Simulation summary

[Pt(H2O)4]²⁺ + C3H2O4²⁻ = [Pt(C3H2O4)(H2O)2] + 2 H2O (aqueous) (ligand, in any protonation state: malonate) was studied in PBE0-D3(BJ)/SMD//B3LYP-D4 with no outer waters (remark: the same calculation in ωB97M-V/SMD missed its lab check; the method's mean absolute error on like measurements is 8.8 log units; a structure keeps a stray imaginary mode), where its lg K for complex formation at 25 °C equals 27.4.

Within ωB97M-V/C-PCM//B3LYP-D4 with no outer waters, [In(H2O)6]³⁺ + CH4N2O ⇌ [In(CH4N2O)(H2O)5]³⁺ + H2O in water (ligand, in any protonation state: urea) (remark: the same calculation in ωB97M-V/SMD missed its lab check) is found to have a lg K for complex formation at 25 °C of 4.6.

Within r²SCAN-D4/SMD//B3LYP-D4 with no outer waters, the aqueous equilibrium [Cu(C3H4N2)(OH)] + C3H3N2⁻ ⇌ [Cu(C3H3N2)2]⁻ + H2O (ligand, in any protonation state: imidazole) (remark: the same calculation in ωB97M-V/SMD missed its lab check; the method's mean absolute error on like measurements is 8.8 log units) is found to have a lg K for complex formation at 25 °C of 7.4.

Within DLPNO-CCSD(T)/CBS//B3LYP-D4 plus ωB97M-V/SMD solvation with no outer waters, the aqueous complexation reaction [In(H2O)6]³⁺ + C3H6NO2⁻ = [In(C3H6NO2)(H2O)4]²⁺ + 2 H2O (ligand, in any protonation state: L-alaninate) (remark: the same calculation in ωB97M-V/SMD missed its lab check; the method's mean absolute error on like measurements is 9.5 log units) is found to have a lg K for complex formation at 25 °C of 20.7.

the complexation reaction [TiCl4(H2O)2] + Cl⁻ ⇌ [TiCl5(H2O)]⁻ + H2O in aqueous solution was studied in PBE0-D3(BJ)/SMD//B3LYP-D4 with 12 explicit outer waters (remark: the same calculation in ωB97M-V/SMD missed its lab check; the method's mean absolute error on like measurements is 2.2 log units), where its lg K for complex formation at 25 °C equals -4.4.

Within ωB97M-V/C-PCM//B3LYP-D4 with no outer waters, the ligand substitution [Al(HO2)(H2O)5]²⁺ + HO2⁻ ⇄ [Al(HO2)2(H2O)4]⁺ + H2O in aqueous medium (ligand, in any protonation state: peroxide) (remark: the same calculation in ωB97M-V/SMD missed its lab check) is found to have a lg K for complex formation at 25 °C of 25.9.

the aqueous equilibrium [Zr(H2O)8]⁴⁺ + F⁻ ⇌ [ZrF(H2O)7]³⁺ + H2O was studied in r²SCAN-D4/SMD//B3LYP-D4 with 12 explicit outer waters (remark: the same calculation in ωB97M-V/SMD missed its lab check; the method's mean absolute error on like measurements is 1.9 log units), where its lg K for complex formation at 25 °C equals 10.2.

Within PBE0-D3(BJ)/SMD//B3LYP-D4 with no outer waters, the reaction [In(H2O)6]³⁺ + C4H4NO2⁻ ⇌ [In(C4H4NO2)(H2O)5]²⁺ + H2O in aqueous solution (ligand, in any protonation state: succinimidate) (remark: the same calculation in ωB97M-V/SMD missed its lab check; the method's mean absolute error on like measurements is 8.8 log units) is found to have a lg K for complex formation at 25 °C of 17.0.

Within r²SCAN-D4/SMD//B3LYP-D4 with no outer waters, the reaction [Cr(H2O)6]³⁺ + H3SiO4⁻ ⇌ [Cr(H3SiO4)(H2O)5]²⁺ + H2O in aqueous solution (ligand, in any protonation state: silicate) (remark: the same calculation in ωB97M-V/SMD missed its lab check; the method's mean absolute error on like measurements is 8.8 log units) is found to have a lg K for complex formation at 25 °C of 21.5.

Within r²SCAN-D4/SMD//B3LYP-D4 with no outer waters, the aqueous-phase conversion of [Ru(H2O)6]³⁺ to [Ru(C4H5NO4)(H2O)3]⁺ by uptake of C4H5NO4²⁻ and loss of 3 H2O (ligand, in any protonation state: iminodiacetate) (remark: the same calculation in ωB97M-V/SMD missed its lab check; the method's mean absolute error on like measurements is 8.8 log units) is found to have a lg K for complex formation at 25 °C of 45.5.

Within ωB97M-V/SMD//B3LYP-D4 with 12 explicit outer waters, the aqueous equilibrium [Ce(H2O)9]⁴⁺ + C2H3O2⁻ ⇌ [Ce(C2H4O2)(OH)(H2O)7]³⁺ + H2O (ligand, in any protonation state: acetate) (remark: this method missed its lab check; the method's mean absolute error on like measurements is 1.8 log units) is found to have a lg K for complex formation at 25 °C of 4.7 and a standard reaction Gibbs energy at 25 °C of -26.7 kJ mol⁻¹.

Within ωB97M-V/SMD//B3LYP-D4 with 12 explicit outer waters, the reaction [Ru(H2O)6]³⁺ + CH2N5⁻ ⇌ [Ru(CH3N5)(OH)(H2O)4]²⁺ + H2O in aqueous solution (ligand, in any protonation state: 5-aminotetrazolate) (remark: this method missed its lab check; the method's mean absolute error on like measurements is 1.8 log units) is found to have a lg K for complex formation at 25 °C of 12.9 and a standard reaction Gibbs energy at 25 °C of -73.6 kJ mol⁻¹.

Within ωB97M-V/C-PCM//B3LYP-D4 with no outer waters, the aqueous equilibrium [Co(SO4)(H2O)5] + SO4²⁻ ⇌ [Co(SO4)2(H2O)4]²⁻ + H2O (ligand, in any protonation state: sulfate) (remark: the same calculation in ωB97M-V/SMD missed its lab check) is found to have a lg K for complex formation at 25 °C of 11.7.

Within PBE0-D3(BJ)/SMD//B3LYP-D4 with no outer waters, the reaction [CeF(H2O)7]³⁺ + F⁻ ⇌ [CeF2(H2O)6]²⁺ + H2O in aqueous solution (remark: the same calculation in ωB97M-V/SMD missed its lab check; the method's mean absolute error on like measurements is 8.8 log units) is found to have a lg K for complex formation at 25 °C of 27.2.

Within DLPNO-CCSD(T)/CBS//B3LYP-D4 plus ωB97M-V/SMD solvation with no outer waters, the aqueous equilibrium [Ag(CN)(H2O)2] + CN⁻ ⇌ [Ag(CN)2]⁻ + 2 H2O (ligand, in any protonation state: cyanide) (remark: the same calculation in ωB97M-V/SMD missed its lab check; the method's mean absolute error on like measurements is 9.5 log units) is found to have a lg K for complex formation at 25 °C of 17.8.

[Cu(H2O)4]⁺(aq) + H2NSO3⁻(aq) ⇌ [Cu(H2NSO3)(H2O)3](aq) + H2O (ligand, in any protonation state: sulfamate) was studied in ωB97M-V/C-PCM//B3LYP-D4 with no outer waters (remark: the same calculation in ωB97M-V/SMD missed its lab check), where its lg K for complex formation at 25 °C equals 4.4.

Within PBE0-D3(BJ)/SMD//B3LYP-D4 with 12 explicit outer waters, the aqueous equilibrium [Ca(H2O)8]²⁺ + C5H7O2⁻ ⇌ [Ca(C5H7O2)(H2O)5]⁺ + 3 H2O (ligand, in any protonation state: acetylacetonate) (remark: the same calculation in ωB97M-V/SMD missed its lab check; the method's mean absolute error on like measurements is 2.2 log units) is found to have a lg K for complex formation at 25 °C of 9.2.

Within ωB97M-V/C-PCM//B3LYP-D4 with no outer waters, the reaction of [FeF(H2O)5]⁺ with F⁻ in water to give dissolved [FeF2(H2O)4] and H2O (remark: the same calculation in ωB97M-V/SMD missed its lab check) is found to have a lg K for complex formation at 25 °C of 14.4.

the aqueous-phase conversion of [Fe(H2O)6]³⁺ to [Fe(C3H5NO2S)(H2O)3]⁺ by uptake of C3H5NO2S²⁻ and loss of 3 H2O (ligand, in any protonation state: L-cysteinate) was studied in PBE0-D3(BJ)/SMD//B3LYP-D4 with no outer waters (remark: the same calculation in ωB97M-V/SMD missed its lab check; the method's mean absolute error on like measurements is 8.8 log units; a ligand is largely a radical, so the oxidation state is only formal), where its lg K for complex formation at 25 °C equals 48.4.

Within PBE0-D3(BJ)/SMD//B3LYP-D4 with no outer waters, the reaction [Y(H2O)8]³⁺ + NO3⁻ ⇌ [Y(NO3)(H2O)7]²⁺ + H2O in aqueous solution (ligand, in any protonation state: nitrate) (remark: the same calculation in ωB97M-V/SMD missed its lab check; the method's mean absolute error on like measurements is 8.8 log units) is found to have a lg K for complex formation at 25 °C of 0.8.

Within DLPNO-CCSD(T)/CBS//B3LYP-D4 plus ωB97M-V/SMD solvation with no outer waters, the aqueous equilibrium [Pb(NH3)4(H2O)]²⁺ + NH3 ⇌ [Pb(NH3)5]²⁺ + H2O (remark: the same calculation in ωB97M-V/SMD missed its lab check; the method's mean absolute error on like measurements is 9.5 log units) is found to have a lg K for complex formation at 25 °C of -0.3.

[Co(NH3)3(H2O)3]³⁺ + NH3 ⇌ [Co(NH3)4(H2O)2]³⁺ + H2O in water was studied in ωB97M-V/SMD//B3LYP-D4 with 12 explicit outer waters plus a DLPNO-CCSD(T) correction found without them (remark: the same calculation in ωB97M-V/SMD missed its lab check; the method's mean absolute error on like measurements is 2.3 log units; a species may have a lower form), where its lg K for complex formation at 25 °C equals 7.2.

Within ωB97M-V/C-PCM//B3LYP-D4 with no outer waters, the aqueous-phase conversion of [Al(H2O)6]³⁺ to [Al(C3H2O4)(H2O)4]⁺ by uptake of C3H2O4²⁻ and loss of 2 H2O (ligand, in any protonation state: malonate) (remark: the same calculation in ωB97M-V/SMD missed its lab check) is found to have a lg K for complex formation at 25 °C of 38.2.

the ligand substitution [Ce(HO2)2(H2O)5]²⁺ + HO2⁻ ⇄ [Ce(HO2)3(H2O)4]⁺ + H2O in aqueous medium (ligand, in any protonation state: peroxide) was studied in ωB97M-V/SMD//B3LYP-D4 with no outer waters (remark: this method missed its lab check; the method's mean absolute error on like measurements is 8.1 log units), where its lg K for complex formation at 25 °C equals 19.8 and its standard reaction Gibbs energy at 25 °C equals -113.2 kJ mol⁻¹.